amorphous SiO<sub>2</sub>/HfO<sub>2</sub> gate stack with 75% Al–25% Ta oxide dipole layer by r2SCAN (remark: a learned potential made the glass) => threshold voltage shift ΔV<sub>th</sub> 0.077 V, added thickness 2.30 Å, ΔE per cation vs. crystalline oxide 0.328 eV
Fm-3m Al(100) on Pm-3m ErMg(100) by r2SCAN+rVV10 => W<sub>sep</sub> 2.42 J m⁻², shortest interatomic distance across the interface 2.90 Å, work function difference (Al minus ErMg) 1.21 eV
AlGaSb (Al fraction 0.4375)/GaSb heterojunction (substrate: GaSb(001)) by HSE06+SOC => CBO (GaSb − Al<sub>0.4375</sub>Ga<sub>0.5625</sub>Sb) -0.340 eV, VBO (Al<sub>0.4375</sub>Ga<sub>0.5625</sub>Sb − GaSb) -0.190 eV, computed energy gap of Al<sub>0.4375</sub>Ga<sub>0.5625</sub>Sb 1.12 eV, computed energy gap of GaSb 0.589 eV
anti-PbCl2-type Cs<sub>2</sub>S(101) covered by InSe(0001) [P6<sub>3</sub>/mmc] by r2SCAN+rVV10 => W<sub>sep</sub> 0.196 J m⁻², shortest interatomic distance across the interface 3.51 Å, interface dipole 1.91 eV